Computed values

DFT-PBEsol gives La/H co-doped Hf0.5Zr0.5O2 (antipolar o-phase, Pbca, 3.12% La on cation sites, 1.56% H on anion sites) (no applied stress, one SQS realization with cell contents Zr16Hf15LaO63H) (remark: not checked against measurements) an energy relative to the polar Pca21 phase of -10.1 meV per formula unit. LAK with a full core hole on r2SCAN geometries predicts that an O atom (of a hydroxyl; neighbours Zn at 2.02 Å (which has 4 O), In at 2.15 Å (6 O), In at 2.46 Å (6 O); H at 0.969 Å; 0.97 Å from the defect) at interstitial H (charge +1; as a hydroxyl; nearest metals Zn at 2.4 Å, In at 2.6 Å, In at 2.7 Å, In at 2.8 Å and In at 2.8 Å) in amorphous InGaZnO4 generated with a cooling rate of 3 K/ps (remark: such values missed their lab check; a learned potential made the glass) has a shift of the onset of the O K-edge absorption (relative to the same atom without the defect) of 2.01 eV and a shift of the centroid of the O K-edge absorption (relative to the same atom without the defect) of 1.19 eV. r2SCAN+rVV10 gives the antipolar Pbca phase of HfO2 with Al and P substituted on 9.38% and 9.38% of the cation sites, respectively (no applied stress, one SQS realization with cell contents Hf26Al3P3O64) (remark: not checked against measurements) a calculated band gap (counting any defect levels) of 4.19 eV. rev-vdW-DF2//r2SCAN+rVV10 predicts that the reaction Zn(C2H5)2(g) + NH2* → NH(ZnC2H5)* + C2H6(g) (exchange with a surface group; the two bonds swap partners) at a surface Ga atom on H/GaN(0001), with the reaction site excluded from the H coverage (three-quarters of the surface atoms H-terminated, an adjacent Ga among them, A = 1.05 nm² per cell) (remark: not checked against measurements; a barrierless path may exist; a higher saddle may lie on the way; the saddle covers only a later part of the step; the saddle covers only part of the step; the surface rearranged as it relaxed) has a reverse barrier (from the adsorbed products) of 0.42 eV. r2SCAN+rVV10//rev-vdW-DF2 predicts that Al(CH3)3 adsorbed on Al-terminated Al3Ti(110) precovered with 8.6 Br per nm² (1.4 nm² cell) (remark: the same calculation in rev-vdW-DF2 missed its lab check on clean surfaces; the surface itself rearranges; the layer rearranges into a lower form than its reference; an adsorbed state may be short-lived; it may split as it lands; the layer has a lower arrangement that the search missed; may include a further rebuilding of the surface) has an adsorption energy (negative if bound) of -0.51 eV. PBEsol on HSE06 geometries predicts that zirconium at the silicon position paired with aluminum at the silicon position in alpha-quartz silica (charge 0, spin 1/2, about C1 symmetry, nucleus: Al with 4 O at 1.69 to 1.80 Å, part of the defect, 1.8 Å from the atom with the most spin) (remark: HSE06, which gave the structure, may spread the hole too far) has a quadrupole coupling eQVzz/h of ²⁷Al of 13.7 MHz and a net spin on the atom (in its Voronoi cell) of -0.009 electrons. G0W0@ωB97X-D3(BJ)//ωB97X-D3(BJ) gives gaseous Ru(CO)3(thf) (name: tricarbonyl(tetrahydrofuran)ruthenium) (remark: not checked against measurements) a binding energy of occupied level 7 (counted from the highest, with levels of like energy grouped) of 13.2 eV, a binding energy of occupied level 8 (counted from the highest, with levels of like energy grouped) of 13.5 eV, a binding energy of occupied level 9 (counted from the highest, with levels of like energy grouped) of 13.6 eV, a binding energy of occupied level 10 (counted from the highest, with levels of like energy grouped) of 13.7 eV, a binding energy of occupied level 11 (counted from the highest, with levels of like energy grouped) of 14.8 eV and a binding energy of occupied level 12 (counted from the highest, with levels of like energy grouped) of 15.1 eV. DFT-r2SCAN gives a free-standing 1.17 nm thick (001) film of TaAs (I41md) (8 atomic layers, unlike faces with the top one Ta-terminated, with 8.4 F atoms/nm² adsorbed in an ordered layer on the top face) a relaxed interlayer spacing (layers 1 and 2 from the top) of 0.917 Å, a relaxed interlayer spacing (layers 2 and 3 from the top) of 1.986 Å and a relaxed interlayer spacing (layers 3 and 4 from the top) of 0.979 Å. ωB97M-V with measured sublimation enthalpies and rev-vdW-DF2's formation energy of the solid predicts that the reaction Cu(hfac)(cod)(g) + 3/2 [AlI3]2(g) + 7/2 H2(g) → CuAl2(s) + Al(hfac)I2(g) + cod(g) + 7 HI(g) (cod: 1,5-cyclooctadiene, hfac: hexafluoroacetylacetonate) (remark: this method missed its lab check) has a reaction enthalpy at 298 K of 5.67 eV. BEEF-vdW on rev-vdW-DF2 geometries predicts that an ordered monolayer of the carboxylic acid C12H24O3 (R-COOH → RCOO* + ½ H2, R = 11-hydroxyundecyl) on bare NiAl(110) surface (molecular coverage 3.46 nm⁻², 2 per periodic cell) (remark: not checked against measurements) has a reaction energy per molecule (from the uncoated surface and the gas, negative if favourable) of -2.19 eV and a work function of the uncoated surface of 4.89 eV. r2SCAN with a full core hole predicts that an O atom (neighbours Ga at 1.82 Å (which has 4 O), Zn at 1.92 Å (4 O), Zn at 1.94 Å (4 O)) in amorphous Ga-Zn oxide (Ga:Zn = 1:2) (defect-free, quenched sample 3, 1 eV broadening, energy scale calibrated to ZnO's measured peak) (remark: not checked against measurements; a learned potential made the glass) has a peak cross-section of the O K-edge absorption (1st of 2 peaks) of 1.09 Mb and a peak cross-section of the O K-edge absorption (2nd of 2 peaks) of 0.37 Mb. DFT-r2SCAN predicts that a carbon vacancy defect paired with vanadium at the silicon position in 4H-silicon carbide (P63mc) (hexagonal (h) C site and quasicubic (k) Si site, spin moment 0 μB (q = -1) and 1 μB (q = -2), metastable at q = -1) (remark: may be a broken-symmetry spin state; such barriers missed their lab check, and real ones can be far lower) has a classical capture barrier from the configuration-coordinate curves (electron capture at charge -1) of 0.07 eV, a Marcus capture barrier (electron capture at charge -1) of 0.07 eV and a Marcus capture barrier (hole capture at charge -2) of 1.72 eV. HSE06 ΔSCF on r2SCAN+rVV10 geometries predicts that an N atom (bonded to 2 C and Hf; one of 2 alike) of intact adsorbed Hf(NMe2)4 on hydroxylated (-111) face of monoclinic-phase ZrO2 bearing 4.5 bridging OH groups per square nanometer (adsorbate coverage of 0.75 per nm²) (remark: its lab check passed, but had no case like this; a bond of the surface opens) has a core-level N 1s binding energy (from the vacuum level of the adsorbate-free surface, calibrated to one measured line) of 402.20 eV. DFT-HSE06 predicts that calcium at the aluminum position in cubic InAl3As4 (P-43m) (ordered structure, atoms exchanged with the bulk elements) (remark: not converged with the cell's size; not checked against measurements) has a formation energy with Fermi level at valence band top (charge 0) of 1.14 eV. PBEsol on rescaled r2SCAN geometries predicts that a freestanding 0.66-nm-thick (101)-oriented thin film of tetragonal Ru2Al3 (I4/mmm) (atomic layers: 11, termination: Al on both faces, as-cut spacing to next Al layer: 0.58 Å) (remark: this method missed its lab check on elements' work functions) has a work function of 3.94 eV. rev-vdW-DF2 predicts that an ordered monolayer of the carboxylic acid C7HF5O2 (R-COOH → RCOO* + ½ H2, R = pentafluorophenyl) on clean gold (111) surface (molecular coverage 3.92 nm⁻², 2 per periodic cell) (remark: this kind of calculation missed its lab check; such tilts were far too large; without the herringbone reconstruction) has a mean tilt of the tails from the surface normal of 11.5 degrees. DFT-PBEsol gives diffusion of the pair of substitutional S and a vacancy on Si sites along the coincidence interface of tetragonal MoSi2(110) with Si-terminated 3C-SiC(111) (4:9 supercell match, relative rotation 0.1°, with the strain (-2% and -2.3%) applied to SiC) (remark: the same calculation in r2SCAN missed its lab check; an idealized interface) a migration barrier (along [-111]) of 2.05 eV, a migration barrier (in the plane, perpendicular to [-111]) of 2.05 eV, a migration barrier in the easiest direction minus the bulk's of 0.93 eV and a migration barrier in the easiest direction minus the bulk's, plus the segregation energy of -0.70 eV. DFT (LDA) predicts that a PtSSe (Se-Pt-S from the bottom) on ZrS2 bilayer sliding from AbC AcB to AbC BaC stacking (registry given bottom first, anions in caps, strained to a shared lattice constant a) (remark: not checked against measurements) has a lattice constant of 3.601 Å, a change in the electrostatic potential step (vacuum above minus below) of -153.3 mV, a switchable 2D polarization (half the magnitude of the change in the vertical dipole per area) of 0.679 pC/m, a sliding barrier (out of AbC AcB stacking) of 29.96 meV per unit cell, a sliding barrier per area (out of AbC AcB stacking) of 2.667 meV/Å² and a sliding barrier (out of AbC BaC stacking) of 2.98 meV per unit cell. transition-state theory on r2SCAN+rVV10 gives a Cl monomer on Ag(100) (remark: this method missed its lab check on barriers) a rate per path of hopping in the easiest direction (25 °C) of 2.7e+09 s⁻¹, a rate per path of hopping in the easiest direction (100 °C) of 9.2e+09 s⁻¹ and a rate per path of hopping in the easiest direction (250 °C) of 3.7e+10 s⁻¹. DFT-HSE06 gives an O vacancy with added F near the interface of amorphous La2O3 on amorphous SiO2 (3.1 Å into the amorphous La2O3 from interface 1) (remark: one site in one model; shallow levels aren't counted) a stable charge with the Fermi level at the VBM of amorphous La2O3 of 1 e and a stable charge with the Fermi level at the CBM of amorphous La2O3 of -1 e. DFT-r2SCAN predicts that an O atom (bonded to 2 In and 2 Zn at 2.03 to 2.24 Å) in amorphous In-Zn mixed oxide with a molar In-to-Zn ratio of 2:1 (pristine, quenched model 8) (remark: such values missed their lab check; a learned potential made the glass; the sign means little, as η is near 1) has a quadrupole coupling C_Q of ¹⁷O of 4.20 MHz and a field-gradient asymmetry η of 0.94. rev-vdW-DF2 predicts that the band of the umbrella of CH3 bonded to Al and Ir (one mode per cell) at the reacting site before the step Cl* + AlMe2* → AlMe2Cl (earlier: AlMe2Cl monomer dissociates at its bond to Cl) on bare Ir(111) (1.0 nm² cell) (remark: not checked against measurements) has an infrared intensity (per cell, field normal to the surface) of 0.3 km/mol. r2SCAN ΔSCF on r2SCAN+rVV10 geometries gives a Hf atom (in C8H26HfN4; bonded to 4 N, and to O of the surface) of reacted Hf(NMe2)4 (turned into C8H26HfN4 (with H2 from the slab, on O)) on AlN(0001), with OH on three in four of the top Al atoms and H2O on the rest (coverage 1.00 per nm²) (remark: its lab check passed, but had no case like this; the slab has an unscreened polarization field; the surface is metastable, as it has a lower form; the slab's own field lowers the top's lines by roughly 0.55 eV against the substrate's; its calibration, in a metal, may not carry over; other products may be lower; less sure for a transition metal in a compound) a core-level Hf 4f7/2 binding energy (from the vacuum level of the adsorbate-free surface, calibrated to one measured line) of 21.99 eV. RPBE on rescaled r2SCAN geometries predicts that P at a vacancy trap on the N sublattice of trigonal ditantalum nitride (Ta2N) (P-31m) (lowest-energy N site, P with 6 Ta neighbours, incl. vacancy formation energy, P from PH3 with H2 as by-product, μ(N) from elemental N) (remark: not checked against measurements) has a solution energy (without zero-point energy) of 2.88 eV and a solution energy (with zero-point energy from r2SCAN) of 2.74 eV.